Computed values

At the DFT-r2SCAN level, AlY2BN4 (Cm, monoclinic) (under 10 GPa) shows a longest distance from Y to its first shell of neighbours of 2.801 Å and a change in volume of -8.130 %.
At the DFT-r2SCAN level, Y2NBr3 (Ibam, orthorhombic) (under 1.5 GPa) shows a longest distance from Y to its first shell of neighbours of 2.247 Å and a change in volume of -2.564 %.
At the DFT-PBE level, YScAlN3 (yttrium scandium aluminum nitride) (C2/m, monoclinic) (+2.4% strain applied along the [001] axis) shows a longest distance from Y to its first shell of neighbours of 2.415 Å and a mean transverse strain of -0.760 %.
At the DFT-PBEsol level, YBa2Cu3O7 (Pmmm) (-3% biaxial strain in the (010) plane) shows a longest distance from Y to its first shell of neighbours of 2.389 Å and a strain normal to the (010) plane of 2.633 %.
At the DFT-r2SCAN level, YSc4InN6 (yttrium scandium indium nitride) (C2/m, monoclinic) ((001) biaxial strain, ε = +2.4%) shows a longest distance from Y to its first shell of neighbours of 2.409 Å and a strain normal to the (001) plane of -1.102 %.
According to DFT-PBEsol, YRbOTe (Pmm2, orthorhombic) ((001) biaxial strain, ε = -0.75%) has a longest distance from Y to its first shell of neighbours of 2.135 Å and a strain normal to the (001) plane of 1.045 %.
According to DFT-PBEsol, YSc6N7 (yttrium scandium nitride) (C2/m, monoclinic) ((010) biaxial strain, ε = -1%) has a longest distance from Y to its first shell of neighbours of 2.327 Å and a strain normal to the (010) plane of 0.495 %.
According to DFT-r2SCAN, YSc3AlN5 (yttrium scandium aluminum nitride) (Imm2, orthorhombic) ((010) biaxial strain, ε = -1.2%) has a longest distance from Y to its first shell of neighbours of 2.354 Å and a strain normal to the (010) plane of 0.774 %.
According to DFT-PBEsol, Y2Sc3N5 (C2/m) (+0.75% biaxial strain in the (001) plane) has a longest distance from Y to its first shell of neighbours of 2.401 Å and a strain normal to the (001) plane of -0.370 %.
At the DFT-PBEsol level, fergusonite yttrium orthoniobate (+0.75% strain applied along the [001] axis) shows a longest distance from Y to its first shell of neighbours of 2.394 Å and a mean transverse strain of -0.221 %.
At the DFT-PBE level, YPb2TaO6 (yttrium lead tantalum oxide) (Amm2, orthorhombic) (+1.5% strain applied along the [010] axis) shows a longest distance from Y to its first shell of neighbours of 2.365 Å and a mean transverse strain of -0.335 %.
According to DFT-PBEsol, FeB-type YNi (Pnma) (+0.8% biaxial strain in the (001) plane) has a longest distance from Y to its first shell of neighbours of 2.906 Å and a strain normal to the (001) plane of -0.953 %.
According to DFT (LDA), Y2Ga2AlInN6 (P1) has a longest distance from Y to its first shell of neighbours of 2.323 Å.
At the DFT-PBE level, intermetallic YHf2Ta (Pmm2, orthorhombic) ((001) biaxial strain, ε = -0.8%) shows a longest distance from Y to its first shell of neighbours of 3.310 Å and a strain normal to the (001) plane of 0.715 %.
At the DFT-PBE level, intermetallic YFeCu (Imma, orthorhombic) ((001) biaxial strain, ε = +2%) shows a longest distance from Y to its first shell of neighbours of 3.223 Å and a strain normal to the (001) plane of -2.128 %.
According to DFT-PBE, YCrO3 (Pnma) (remark: not the ground state) has a longest distance from Y to its first shell of neighbours of 2.677 Å.